Q: What does HSE06//r²SCAN+rVV10 give for the removal of one surface atom as H2O(g) on surface-hydroxylated bixbyite In2O3(111) (3.4 × 10¹⁴ bridging OH/cm²) after HF uptake of 0.6 × 10¹⁴ cm⁻² (1.78 nm² surface cell) (remark: not checked against measurements; an upper bound)?
A: The energy of removal at the most favourable site found, using surface ligands where any are needed is 1.21 eV.

Q: What does HSE06//r²SCAN+rVV10 give for the removal of one surface atom as ZrBr4(g) on initially bare m-ZrO2(-111) after substitution of 1.5 O/nm² by 2 Br per O removed (1.33 nm² surface cell) (remark: not checked against measurements; an upper bound)?
A: The energy of removal at the most favourable site found, using surface ligands where any are needed is 7.07 eV.

Q: What does HSE06//r²SCAN+rVV10 give for the removal of one surface atom as SiCl2(g) on Si(100)(2×1)-H (one H atop each dimer atom) with 6.8 Cl per nm² substituted for H (1.18 nm² surface cell) (remark: not checked against measurements; an upper bound)?
A: The energy of removal at the most favourable site found, using surface ligands where any are needed is 5.15 eV.

Q: What does r²SCAN+rVV10 give for the removal of one surface atom as Ru(g) on ruthenium (0001) surface, bare before adsorption, with 1.3 × 10¹⁴ H atoms/cm² adsorbed (0.76 nm² surface cell) (remark: not checked against measurements; an upper bound)?
A: The energy of removal at the most favourable site found, using surface ligands where any are needed is 8.39 eV.

Q: What does RPBE//r²SCAN+rVV10 give for the removal of one surface atom as SiF4(g) on β-Si3N4(0001) with 6.0 F and 6.0 NH per nm², after adsorbing 5.3 HF per nm² (1.50 nm² cell) (remark: not checked against measurements; a rebuilt layer, which a real surface needn't reach; an upper bound)?
A: The energy of removal at the most favourable site found, using surface ligands where any are needed is 2.56 eV.

Q: What does RPBE//r²SCAN+rVV10 give for the removal of one surface atom as MoOCl4(g) on slab of Mo(110) with preadsorbed O (0.50 ML, 2×1 pattern, threefold hollow positions) and 7.2 Cl atoms subsequently adsorbed per nm² (1.12 nm² surface cell) (remark: not checked against measurements; a rebuilt layer, which a real surface needn't reach; an upper bound)?
A: The energy of removal at the most favourable site found, using surface ligands where any are needed is 1.41 eV.

Task: estimate the rev-vdW-DF2//r²SCAN+rVV10 result for the removal of one surface atom as CuI2(g) on initially bare Cu(110), after adsorbing 11.2 I per nm² (0.72 nm² cell) (remark: not checked against measurements; a rebuilt layer, which a real surface needn't reach; an upper bound).
Answer: energy of removal at the most favourable site found, using surface ligands where any are needed 1.89 eV

Task: estimate the rev-vdW-DF2//r²SCAN+rVV10 result for the removal of one surface atom as AlCl2(g) on aluminum (110) surface, bare before adsorption, with 8.9 × 10¹⁴ Cl atoms/cm² adsorbed (0.90 nm² surface cell) (remark: not checked against measurements; a rebuilt layer, which a real surface needn't reach; an upper bound).
Answer: energy of removal at the most favourable site found, using surface ligands where any are needed 2.88 eV

Q: What does HSE06//r²SCAN+rVV10 give for the removal of one surface atom as GeBr4(g) on initially bare Ge(100), with buckled dimers (p(2×2)), after adsorbing 6.3 Br per nm² (1.28 nm² cell) (remark: not checked against measurements; an upper bound)?
A: The energy of removal at the most favourable site found, using surface ligands where any are needed is 4.33 eV.

Task: estimate the r²SCAN+rVV10 result for the removal of one surface atom as H2O(g) on surface formed by adsorbing HCl on bare rutile TiO2(110) at an areal density of 3.5 nm⁻² (1.15 nm² surface cell) (remark: not checked against measurements; a rebuilt layer, which a real surface needn't reach; an upper bound; sensitive to the slab's thickness).
Answer: energy of removal at the most favourable site found, using surface ligands where any are needed 1.47 eV

Task: estimate the RPBE//r²SCAN+rVV10 result for the removal of one surface atom as SiF4(g) on Si0.5Ge0.5(100)-(2×1), with one Cl on each dimer atom, after replacing 6.5 Cl per nm² by F (1.23 nm² surface cell) (remark: not checked against measurements; a rebuilt layer, which a real surface needn't reach; an upper bound; one random arrangement of the alloy).
Answer: energy of removal at the most favourable site found, using surface ligands where any are needed 1.47 eV

Task: estimate the rev-vdW-DF2//r²SCAN+rVV10 result for the removal of one surface atom as MoCl5(g) on monolayer MoS2, after replacing 5.7 S per nm² by Cl (1.40 nm² cell) (remark: not checked against measurements; a rebuilt layer, which a real surface needn't reach; an upper bound).
Answer: energy of removal at the most favourable site found, using surface ligands where any are needed 11.13 eV